Simulation summary

benzene adsorbed on bare Si(100), with buckled dimers (p(2×2)), adsorbed without dissociation, 0.85/nm² | r²SCAN+rVV10 (remark: this method missed its lab check) | E$_{slab}$+ads − E$_{slab}$ − E$_{ads}$,free -1.77 eV
SiMe3Cl adsorbed on α-quartz SiO2(0001) with 9.7 geminal silanols per nm², coverage 0.70 per nm², intact | CCSD(T)-corrected RPA+rSE//r²SCAN+rVV10 (remark: not checked against measurements) | E$_{slab}$+ads − E$_{slab}$ − E$_{ads}$,free -0.31 eV
CH$_4$(ads) on Ru(0001) | r²SCAN+rVV10//rev-vdW-DF2 (remark: the same calculation in rev-vdW-DF2 missed its lab check) | chemisorption or physisorption energy (negative if bound) -0.18 eV
HF adsorbed on fluorinated α-Al2O3(0001), with 15.3 bridging F per nm², coverage 0.73 per nm², intact | rev-vdW-DF2//r²SCAN+rVV10 (remark: not checked against measurements) | E$_{slab}$+ads − E$_{slab}$ − E$_{ads}$,free -0.12 eV
HCHO on an amorphous HfO$_2$ film surface with [OH] = 6.7 nm⁻², adsorbed without dissociation, 0.84/nm² | HSE06-D3//r²SCAN+rVV10 (remark: not checked against measurements; one small patch, and a learned potential made the glass; at best metastable, as a reacted form is lower in r2SCAN+rVV10; a bond of the surface opens) | E$_{slab}$+ads − E$_{slab}$ − E$_{ads}$,free -0.92 eV
CH$_3$CH$_2$OH(ads) on Mo(110) | RPBE//rev-vdW-DF2 (remark: the same calculation in rev-vdW-DF2 missed its lab check) | chemisorption or physisorption energy (negative if bound) -0.14 eV | formation energy (gas-phase references: CH$_4$, H$_2$O, H$_2$) 1.79 eV